Calculated properties

| Crystal | System | Functional | Remark | Result |
|---|---|---|---|---|
| cyclo[CH(SiCl)CHCHCHCH](a) → Cp(a) + SiCl(a) step on a TaSi$_{2}$(10$\bar{1}$2) slab with Si termination | - | RPBE//rev-vdW-DF2 | not checked against measurements | energy change of the surface reaction, each species adsorbed on its own -0.30 eV |
| Al(CH$_{3}$)$_{3}$Cl(ads) + TiCl$_{3}$(ads) → Al(CH$_{3}$)$_{2}$Cl(ads) + Ti(CH$_{3}$)Cl$_{3}$(ads) on Al-terminated γ-TiAl(110) | - | r²SCAN+rVV10//rev-vdW-DF2 | this method puts whole depositions too far uphill; the energy of spin polarization is rev-vdW-DF2's; the slab's lower magnetic state isn't used | energy change of the surface reaction, each species adsorbed on its own -1.10 eV |
| NH$_{2}$NH(ads) → NH$_{2}$(ads) + NH(ads) on Ir(211) | - | r²SCAN+rVV10//rev-vdW-DF2 | not checked against measurements | energy change of the surface reaction, each species adsorbed on its own -1.86 eV |
| CH$_{3}$CHCH$_{3}$* → CH$_{3}$CCH$_{3}$* + H* on the Si-terminated NiSi$_{2}$(111) surface | - | RPBE//rev-vdW-DF2 | not checked against measurements | energy change of the surface reaction, each species adsorbed on its own 1.24 eV |
| the reaction CH2CCCCH2* → CH2CCCCH* + H* on Co/Si-terminated CoSi2(110) | - | rev-vdW-DF2 | not checked against measurements | energy change of the surface reaction, each species adsorbed on its own 0.18 eV |
| elementary step H$_{2}$O* + * → OH* + H* on W(110) | - | optB88-vdW//rev-vdW-DF2 | not checked against measurements | energy change of the surface reaction, each species adsorbed on its own -1.30 eV |
| reaction Ru(C2H4)Cp(CO)2* → RuCp(CO)2* + C2H4* on Ru(0001) | - | optB88-vdW//rev-vdW-DF2 | this method puts whole depositions too far uphill | energy change of the surface reaction, each species adsorbed on its own 0.04 eV |
| a-Ta$_{2}$O$_{5}$ with a surface OH coverage of 4.7 per nm² | reaction O-H* + Hf(NMe2)4 → O-Hf(NMe2)3* + HNMe2 (Hf(NMe2)4 = tetrakis(dimethylamido)hafnium) at a full inhibitor layer of butanethiol (bound by BuSH + OH* → C4H9S* + H2O; 3.1 per nm²), cell footprint 1.27 nm² | rev-vdW-DF2//r²SCAN+rVV10 | not checked against measurements; one patch of a glass that a learned potential made; the slab has a lower form | reaction energy to the adsorbed products, relative to the separated reactants -1.47 eV; E(separated products) − E(separated reactants) -1.18 eV |
| OH-terminated a-WO$_{3}$ (4.1 OH/nm²) as a model for tungsten native oxide | reaction O-H* + SiMe2(NMe2)2 → O-SiMe2(NMe2)* + HNMe2 (with further changes of bonds; SiMe2(NMe2)2 = bis(dimethylamino)dimethylsilane), cell footprint 1.46 nm² | optB88-vdW//r²SCAN+rVV10 | not checked against measurements; one patch of a glass that a learned potential made; other bonds change too | reaction energy to the adsorbed products, relative to the separated reactants -2.37 eV; E(separated products) − E(separated reactants) -1.78 eV; energy cost of desorbing the volatile by-product 0.60 eV |
| elementary step CH$_{2}$OH* + * → CHOH* + H* on Rh(111) | - | r²SCAN+rVV10//rev-vdW-DF2 | not checked against measurements; the slab's lower magnetic state isn't used | energy change of the surface reaction, each species adsorbed on its own -0.23 eV |
| amorphous SiO2 with 4.1 Si-CH3 per nm² | reaction MoCl5 → MoCl4* + Cl* (opening one of the surface's Si-O bonds), 1.45 nm² cell | optB88-vdW//r²SCAN+rVV10 | not checked against measurements; may include the release of crowding strain; one patch of a glass that a learned potential made; the slab may have a lower form | reaction energy to the adsorbed products, relative to the separated reactants 1.03 eV |
| surface reaction CH$_{2}$OH_ads → CH$_{2}$_ads + OH_ads at the N/Ti-terminated (100) surface of TiN | - | rev-vdW-DF2 | not checked against measurements | energy change of the surface reaction, each species adsorbed on its own -0.23 eV |
| reaction MoO2(acac)2* → MoO(acac)2* + O* on Mo(321) | acac: acetylacetonate | rev-vdW-DF2 | this method puts whole depositions too far uphill | energy change of the surface reaction, each species adsorbed on its own -1.85 eV |
| IrCl(CO)* ⟶ Ir(CO)* + Cl* at the Si-terminated (011) facet of IrSi (lattice constants b < a < c) | - | rev-vdW-DF2 | this method puts whole depositions too far uphill | energy change of the surface reaction, each species adsorbed on its own -0.33 eV |
| elementary step AlHCl* + * → AlH* + Cl* on Co(0001) | - | optB88-vdW//rev-vdW-DF2 | this method puts whole depositions too far uphill | energy change of the surface reaction, each species adsorbed on its own -0.22 eV |
| organosilica glass (SiCOH) with Si:CH3 = 3:2 (model composition Si$_{27}$C$_{18}$O$_{45}$H$_{54}$) | reaction Si-O + CH3OH → Si-OCH3 + H-O of one molecule with one Si-O bond, for one representative 1.62 Å Si–O bond, attacked Si coordinated by 4 O, leaving O by 2 Si, Si–O–Si angle 145° | PBE0-D3(BJ) on r²SCAN+rVV10 geometries | the same calculation in r2SCAN+rVV10 missed its lab check on reaction energies; the glass is a bond-switching model | Δ$_{r}$E relative to the infinitely separated molecule and glass, negative if exoergic 0.11 eV |
| the reaction SiN(CH3)2* + H* → HN(CH3)2* + Si* on Si-terminated MnP-type RhSi(011) (axes b < a < c) | - | optB88-vdW//rev-vdW-DF2 | not checked against measurements | energy change of the surface reaction, each species adsorbed on its own -0.21 eV |
| elementary step CCCC(CF$_{2}$)O* + * → CCCC(CF)O* + F* on θ-CuAl$_{2}$(001) with Al termination | - | rev-vdW-DF2 | not checked against measurements; the surface itself rearranges | energy change of the surface reaction, each species adsorbed on its own -1.52 eV |
| surface dissociation step CH$_{3}$N(CH$_{3}$)CHCH(CH$_{3}$)O* + * → CH$_{3}$CHCHN(CH$_{3}$)CH$_{3}$* + O* on Ni/Si-terminated NiSi(111) | - | rev-vdW-DF2 | not checked against measurements | energy change of the surface reaction, each species adsorbed on its own -1.03 eV |
| a-Si$_{3}$N$_{4}$ with 4.3 F/nm² and 4.3 NH/nm² | reaction Mo(CO)6 → Mo(CO)5* + CO, cell footprint 1.16 nm² | rev-vdW-DF2//r²SCAN+rVV10 | not checked against measurements; its edge-sharing tetrahedra may be unusually reactive; one patch of a glass that a learned potential made; the slab has a lower form | reaction energy to the adsorbed products, relative to the separated reactants 0.25 eV; E(separated products) − E(separated reactants) 0.48 eV; energy cost of desorbing the volatile by-product 0.23 eV |
| the reaction AlH(N(CH3)3)* → AlH* + N(CH3)3* on Ni(111) | - | RPBE//rev-vdW-DF2 | this method puts whole depositions too far uphill | energy change of the surface reaction, each species adsorbed on its own 0.48 eV |
| CHC* → C2* + H* on the Al-terminated Al$_{3}$Ta(110) surface | - | r²SCAN+rVV10//rev-vdW-DF2 | not checked against measurements | energy change of the surface reaction, each species adsorbed on its own 0.90 eV |
| bare ($\bar{1}$11) surface of monoclinic HfO$_{2}$ | ligand transfer O* + CF4 → O-CF3* + F*, which hands F to a top Hf atom (originally bonded to 6 O), simulation cell with a 1.31 nm² cross-section parallel to the surface | RPBE//r²SCAN+rVV10 | not checked against measurements; the ligand ends on another atom | energy of reaction at the most stable site found, referenced to the separated reactants -1.38 eV |
| the reaction CH3C(N)NH* → CH3C(N)N* + H* on Al/Co-terminated CoAl(110) | - | optB88-vdW//rev-vdW-DF2 | not checked against measurements | energy change of the surface reaction, each species adsorbed on its own -0.27 eV |
| reaction Mo(N(CH3)2)3* → Mo(N(CH3)2)2* + N(CH3)2* on Si-terminated hexagonal MoSi2(10-11) | - | rev-vdW-DF2 | this method puts whole depositions too far uphill | energy change of the surface reaction, each species adsorbed on its own -1.12 eV |
| a-Al$_{2}$O$_{3}$ with a surface OH coverage of 7.2 per nm² | reaction MeSH → SMe* + H* (by S-H scission; MeSH = methanethiol), cell footprint 1.11 nm² | HSE06-D3(BJ)//r²SCAN+rVV10 | not checked against measurements; one patch of a glass that a learned potential made; the slab has a lower form | reaction energy to the adsorbed products, relative to the separated reactants -0.43 eV |
| amorphous InGaZnO4 with 6.9 OH per nm² | reaction O-AlMeCl* + H2O → O-AlCl(OH)* + CH4 (co-reactant's ligand exchange; following O-H* + AlMe2Cl → O-AlMeCl* + CH4; the grafted Al is bonded to one O and one OH of the surface), 1.16 nm² cell | rev-vdW-DF2//r²SCAN+rVV10 | not checked against measurements; one patch of a glass that a learned potential made; other bonds change too | E(separated products) − E(separated reactants) -1.31 eV; E(adsorbed products) − E(separated reactants), before desorption -1.53 eV; energy needed to release the adsorbed product into the gas phase 0.21 eV |
| hydrogen-passivated (2×1) reconstruction of the germanium (001) surface, outside the reaction site | reaction Cl* + H* → HCl(g) (recombinative desorption; both atoms leave one Ge atom) with both atoms from the first of two neighbouring top atoms that aren't dimerised (GeH-Cl and SnH-H), cell cross-section 2.56 nm² parallel to the surface | RPBE//r²SCAN+rVV10 | not checked against measurements | energy of reaction to the separated products 0.59 eV; reaction energy to the adsorbed products, before desorption 0.55 eV; energy needed to release the adsorbed product into the gas phase 0.05 eV |
| SiN* dissociation to N* and Si* on the Al/Ni-terminated NiAl(110) surface | - | r²SCAN+rVV10//rev-vdW-DF2 | not checked against measurements | energy change of the surface reaction, each species adsorbed on its own 0.32 eV |
| Ti(CH$_{3}$)Cl$_{3}$* + H* → Ti(CH$_{3}$)Cl$_{2}$* + HCl* on Si-terminated C54-TiSi$_{2}$(111) | - | rev-vdW-DF2 | this method puts whole depositions too far uphill; a pose that displaces a surface atom is lower | energy change of the surface reaction, each species adsorbed on its own 1.29 eV |